Q: What does HSE06 on r2SCAN geometries give for an O atom (bonded to 1 In, 1 Ga and 1 Zn; 2.92 Å from the defect) at interstitial H (charge +1; as a hydroxyl; nearest metals Ga at 2.5 Å, Zn at 2.5 Å, Zn at 2.5 Å, Zn at 2.6 Å and Zn at 2.9 Å) in amorphous In-Ga-Zn oxide (In:Ga:Zn = 1:1:4) (remark: such values missed their lab check; a learned potential made the glass)?
A: The ¹⁷O quadrupolar coupling constant C_Q is -4.15 MHz.

Task: estimate the rev-vdW-DF2 result for CHCHCHCHCO on the (111) surface of rhodium.
Answer: shortest C-Rh distance (adsorbate C, surface Rh) 2.03 angstrom, shortest O-Rh distance (adsorbate O, surface Rh) 2.11 angstrom, longest intra-adsorbate C-C bond length 1.46 angstrom and C–O bond length in the adsorbate 1.28 angstrom

Task: estimate the LC-ωPBE-D3(BJ)/SMD//B3LYP-D4 result for the aqueous cleavage of the Ga-O bond of Ga(OH)2(H2O)-OSn(OH)3 (a cluster model of an oxide of In, Ga, Zn or Sn, such as IGZO or ITO) by F⁻ (3 further explicit waters, etchant at 1 mol/L, a path on which the metal first binds the new group) (remark: this method missed its lab check; includes the metal's uptake of water; the metal may hold too few waters; forms with a further bridge, which can be much lower, were left out).
Answer: ΔG(separated reactants → reactant complex) at 25 °C -58.0 kJ/mol, G(TS1) − G(separated reactants) for Ga–F bond formation with H transfer at 25 °C -38.2 kJ/mol, ΔG(separated reactants → intermediate) at 25 °C, with the bond still intact and a new ligand other than water on the metal -66.7 kJ/mol, ΔG of TS2 vs. separated reactants (Ga–O cleavage, 25 °C) -49.1 kJ/mol and ΔGPC relative to isolated reactants (T = 25 °C) -51.6 kJ/mol

Task: estimate the r2SCAN+rVV10 result for wurtzite-type AlN with zinc substituted on 25% and tin on 25% of the cation sites (0 GPa, Al₂₄Zn₁₂Sn₁₂N₄₈ quasirandom supercell, single configuration).
Answer: mean Z*⊥(Al), perpendicular to c 2.60 e, Z*33(Al), mean, with axis 3 along c 2.71 e, mean Z*⊥(Zn), perpendicular to c 1.92 e, Z*33(Zn), mean, with axis 3 along c 2.04 e, mean Z*⊥(Sn), perpendicular to c 3.27 e and Z*33(Sn), mean, with axis 3 along c 3.53 e